First-principles data

r²SCAN+U+rVV10 run on triclinic FeVO4 (space group P-1) finished: E_form = -2.05 eV atom⁻¹ [observed: formation enthalpy -277.72 kcal/mol (298 K)]
r²SCAN run on Nb9Ga4C8 (space group R-3m, no. 166) finished: E_form = -0.54 eV atom⁻¹
r²SCAN+rVV10 run on Nb(SeO3)F3 (space group P3) finished: E_form = -2.35 eV atom⁻¹
r²SCAN+D4 run on GaSbTe (space group Pbam, no. 55) finished: E_form = -0.29 eV atom⁻¹
r²SCAN run on Nd16C2O23 (space group P1, no. 1) finished: E_form = -3.35 eV atom⁻¹
r²SCAN+D4 run on ZrBi3 (space group P21/m, no. 11) finished: E_form = -0.23 eV atom⁻¹
r²SCAN+U run on MgNi2O3 (space group Immm, no. 71) finished: E_form = -1.85 eV atom⁻¹
HSE06 run on ilmenite-type magnesium metastannate, NM calculation finished: E_form = -2.13 eV atom⁻¹
r²SCAN run on Ba4Cu3O6(O2) (space group Cmcm, no. 63) finished: E_form = -1.90 eV atom⁻¹
r²SCAN run on LaAgBi10Ta4O28 (space group P1, no. 1) finished: E_form = -1.97 eV atom⁻¹
r²SCAN run on Zr2InC (space group Cmcm, no. 63) finished: E_form = -0.76 eV atom⁻¹
HSE06 run on Sc3Ga5O12 (space group P21/m, no. 11) finished: E_form = -2.63 eV atom⁻¹